Computed values

* Al2CTe (space group R3m): GGA-PBEsol (remark: without LO-TO splitting) highest Γ-point phonon frequency 686 cm^-1
* rock-salt CsF (space group Fm-3m), Rb substituting for Cs, 1 in 16: GGA-PBEsol calculated largest spacing between adjacent energy levels near the Fermi level 5.354 eV, calculated HOMO-LUMO energy gap ΔEHL 5.354 eV; vs experimental value: undoped CsF (Fm-3m): band gap 9.8 eV (single crystal, direct)
* Mg2SiGeN4 (space group Pc): SevenNet-l3i5+D3(BJ) (machine-learned potential) modulus of rigidity (Hill average) 90.83 GPa, Young's modulus (Voigt–Reuss–Hill average) 230.2 GPa, highest zone-center phonon frequency of the computed cell 869.7 cm^-1, excess enthalpy over a mechanical mixture of Pna21 MgGeN2 and Pna21 MgSiN2 6.989 meV per atom, Poisson's ratio (Voigt–Reuss–Hill average) 0.267, longitudinal wave speed cL in a polycrystal 8.668 km/s
* CuRh2Se4 (space group I4_1/amd), neutral Cu antisite on the Rh site (Cu_Rh), 28-atom host supercell, chemical potentials taken from the elemental phases: PET-OMat-S (machine-learned potential) formation enthalpy 1.11 eV
* NbSSe, neutral Se vacancy (V_Se) in a sheet, 36-atom host supercell, chemical potentials taken from the elemental phases: GGA-PBEsol formation enthalpy 1.55 eV
* InGaAlP3 (space group Imm2), (010) surface, 9.9 Å thick film: PBE+D3(BJ) IP 5.33 eV
* HgZnSeTe (space group R3m), (11-20) surface, 6.6 Å film: PBE+D4 (remark: doubtful: it includes the strain energy of another functional's geometry) specific surface energy 0.30 J m⁻²
* Mg4SnSiO8 (space group F-43m): r²SCAN calculated largest spacing between adjacent energy levels near the Fermi level 3.953 eV, calculated HOMO-LUMO energy gap ΔEHL 3.953 eV
* Sc3InGa2N6 (space group P2/m): r²SCAN calculated E_gap 1.68 eV
* InTe (space group P6_3/mmc), sheet, 1 layer thick: PBE+D3(BJ) mean nearest-neighbour distance 2.816 Å, out-of-plane distance between the outermost atoms 5.594 Å, a 4.296 Å
* Sn2TiSiO8 (space group Pm): rigid-ion Morse (force field) highest zone-center phonon frequency of the computed cell 905.1 cm^-1
* Ga3Al5As8 (space group Cm): r²SCAN me* 0.12 m₀
* Co2PtSi6 (space group P-3m1), (10-10) surface, 13.2 Å thick film: PW91 (remark: doubtful: it includes the strain energy of another functional's geometry) specific surface energy 1.54 J m⁻²
* W2RuIrO8 (space group Cmm2): AM05 (remark: doubtful) density of states within about 0.4 eV of the Fermi energy 0.361 states/eV per atom
* CuAl2-type Zr2Ni: r²SCAN density of states within about 0.4 eV of the Fermi energy 1.072 states/eV per atom
* Pb7S6Se (space group C2/m): r²SCAN shortest interatomic distance 2.979 Å